Computed values

Within PBE0-D3(BJ)//ωB97X-D3(BJ), gaseous RhMe (name: methylrhodium) (remark: not checked against measurements; a ground state's spin is unsure) is found to have a first vertical ionization energy of 7.99 eV, an adiabatic ionisation energy of 7.90 eV, an EA_v of 0.76 eV and an EA_ad of 0.79 eV.
Within CCSD(T)//ωB97X-D3(BJ), gaseous Sc(OMe) (name: methoxoscandium) (remark: not checked against measurements; spin-contaminated; not a one-electron transition, so may not be a spectrum's first strong band) is found to have a first vertical ionization energy of 6.54 eV.
gaseous SiHCl3 (name: trichlorosilane (TCS)) was studied in r2SCAN-D4//ωB97X-D3(BJ) (remark: this method's mean absolute error is over its lab check's limit), where its first vertical ionization energy equals 11.20 eV and its EA_ad equals 0.63 eV.
Within ωB97M-V//ωB97X-D3(BJ), gaseous HfH(NMe2)2 (name: bis(dimethylamido)hydridohafnium) (remark: not checked against measurements) is found to have a first vertical ionization energy of 5.89 eV, an adiabatic ionisation energy of 5.71 eV, an EA_ad of 0.05 eV and a vertical photodetachment energy of the anion of 0.23 eV.
gaseous CuBr (name: copper monobromide) was studied in PBE0-D3(BJ)//ωB97X-D3(BJ) (remark: includes a large, rough spin-orbit shift), where its first vertical ionization energy equals 9.46 eV.
Within PBE0-D3(BJ)//ωB97X-D3(BJ), gaseous Zn(OSiMe3) (name: (trimethylsiloxo)zinc) (remark: not checked against measurements) is found to have a first vertical ionization energy of 8.47 eV, an adiabatic IE with rearrangement upon ionization of 6.09 eV, an EA_v of 1.59 eV, an EA_ad of 1.86 eV and a vertical photodetachment energy of the anion of 2.24 eV.
gaseous TaF5(PMe3) (name: pentafluoro(trimethylphosphine)tantalum) was studied in B2GP-PLYP-D3(BJ)//ωB97X-D3(BJ) (remark: not checked against measurements), where its first vertical ionization energy equals 10.25 eV, its adiabatic ionisation energy (cation relaxes to weakly associated fragments) equals 8.76 eV, its EA_ad equals 0.49 eV and its vertical photodetachment energy of the anion equals 1.23 eV.
Within PBE0-D3(BJ)//ωB97X-D3(BJ), gaseous ZrCl4(OH2) (name: aquatetrachlorozirconium) (remark: not checked against measurements) is found to have a first vertical ionization energy of 10.85 eV, an adiabatic ionisation energy of 9.98 eV, an EA_v of 0.89 eV, an EA_ad of 1.42 eV and a vertical photodetachment energy of the anion of 2.02 eV.
Within r2SCAN-D4//ωB97X-D3(BJ), gaseous Bi(SiH3)3 (name: tris(silyl)bismuth) (remark: not checked against measurements) is found to have a first vertical ionization energy of 8.65 eV, an adiabatic ionisation energy of 7.79 eV, an EA_ad of 0.58 eV and a vertical photodetachment energy of the anion of 1.53 eV.
gaseous Zr(CH2Ph)Cl3 (name: (benzyl)trichlorozirconium) was studied in r2SCAN-D4//ωB97X-D3(BJ) (remark: not checked against measurements), where its first vertical ionization energy equals 8.31 eV, its adiabatic IE with rearrangement upon ionization equals 7.44 eV, its EA_v equals 0.88 eV, its adiabatic electron affinity (rearranged anion) equals 1.39 eV and its VDE (rearranged anion) equals 1.77 eV.
gaseous Te(SiH3)Cl (name: chloro(silyl)tellurium) was studied in ωB97M-V//ωB97X-D3(BJ) (remark: not checked against measurements), where its first vertical ionization energy equals 8.65 eV, its adiabatic ionisation energy equals 8.44 eV, its EA_v equals 0.77 eV, its EA_ad equals 1.90 eV and its vertical photodetachment energy of the anion equals 3.03 eV.
gaseous SnH2Cl (name: chlorodihydridotin) was studied in B2GP-PLYP-D3(BJ)//ωB97X-D3(BJ) (remark: not checked against measurements), where its first vertical ionization energy equals 8.75 eV, its adiabatic ionisation energy equals 7.81 eV, its EA_v equals 1.84 eV, its EA_ad equals 2.54 eV and its vertical photodetachment energy of the anion equals 3.02 eV.
gaseous AlMe3(py) (name: trimethyl(pyridine)aluminium) was studied in PBE0-D3(BJ)//ωB97X-D3(BJ) (remark: not checked against measurements), where its first vertical ionization energy equals 8.32 eV, its adiabatic ionisation energy equals 7.42 eV, its EA_v equals 0.38 eV, its EA_ad equals 0.83 eV and its vertical photodetachment energy of the anion equals 1.08 eV.
Within B2GP-PLYP-D3(BJ)//ωB97X-D3(BJ), gaseous Nb(NtBu)F2 (name: (tert-butylimido)difluoroniobium) (remark: not checked against measurements) is found to have a first vertical ionization energy of 7.94 eV, an adiabatic ionisation energy of 7.51 eV, an EA_v of 1.11 eV, an EA_ad of 1.21 eV and a vertical photodetachment energy of the anion of 1.25 eV.
Within CCSD(T)//ωB97X-D3(BJ), gaseous BEtCl (name: chloro(ethyl)boron) (remark: not checked against measurements) is found to have a first vertical ionization energy of 7.87 eV, an EA_v of 0.18 eV, an EA_ad of 0.78 eV and a vertical photodetachment energy of the anion of 1.25 eV.
gaseous IrCp(N2) (name: (cyclopentadienyl)(dinitrogen)iridium) was studied in B2GP-PLYP-D3(BJ)//ωB97X-D3(BJ) (remark: not checked against measurements), where its first vertical ionization energy equals 6.77 eV, its adiabatic ionisation energy equals 6.62 eV, its EA_v equals 1.22 eV, its EA_ad equals 1.54 eV and its vertical photodetachment energy of the anion equals 1.65 eV.
Within B2GP-PLYP-D3(BJ)//ωB97X-D3(BJ), gaseous SiMe3(dmae) (name: (2-dimethylaminoethoxy)trimethylsilane) (remark: not checked against measurements) is found to have a first vertical ionization energy of 8.37 eV and an adiabatic ionisation energy of 7.34 eV.
Within PBE0-D3(BJ)//ωB97X-D3(BJ), gaseous MgCl(NEt2) (name: chloro(diethylamido)magnesium) (remark: not checked against measurements) is found to have a first vertical ionization energy of 7.52 eV, an adiabatic ionisation energy of 7.26 eV, an EA_ad of 0.64 eV and a vertical photodetachment energy of the anion of 1.61 eV.
gaseous ScMe2(OH) (name: hydroxodimethylscandium) was studied in ωB97M-V//ωB97X-D3(BJ) (remark: not checked against measurements), where its first vertical ionization energy equals 8.85 eV, its adiabatic ionisation energy equals 8.16 eV, its EA_v equals 0.19 eV, its EA_ad equals 0.40 eV and its vertical photodetachment energy of the anion equals 0.63 eV.
Within PBE0-D3(BJ)//ωB97X-D3(BJ), gaseous Se(NMe2)(OH) (name: (dimethylamido)(hydroxo)selenium) (remark: not checked against measurements) is found to have a first vertical ionization energy of 8.54 eV, an adiabatic ionisation energy of 7.61 eV, an EA_ad of 0.32 eV and a vertical photodetachment energy of the anion of 1.92 eV.
gaseous YH2 (name: yttrium dihydride) was studied in B2GP-PLYP-D3(BJ)//ωB97X-D3(BJ) (remark: not checked against measurements), where its first vertical ionization energy equals 6.27 eV, its adiabatic ionisation energy equals 6.20 eV, its EA_v equals 0.77 eV, its EA_ad equals 0.82 eV and its vertical photodetachment energy of the anion equals 0.85 eV.
Within r2SCAN-D4//ωB97X-D3(BJ), gaseous Si(iBu)F2 (name: difluoro(isobutyl)silicon) (remark: not checked against measurements) is found to have a first vertical ionization energy of 8.41 eV, an adiabatic ionisation energy of 7.09 eV, an EA_v of 0.75 eV and a vertical photodetachment energy of the anion of 2.02 eV.
gaseous C6H5F (name: fluorobenzene) was studied in B2GP-PLYP-D3(BJ)//ωB97X-D3(BJ), where its first vertical ionization energy equals 9.33 eV and its adiabatic ionisation energy equals 9.10 eV.
gaseous ReO(NH2) (name: amidooxorhenium) was studied in CCSD(T)//ωB97X-D3(BJ) (remark: not checked against measurements), where its first vertical ionization energy equals 7.92 eV, its adiabatic ionisation energy equals 7.93 eV and its EA_v equals 1.22 eV.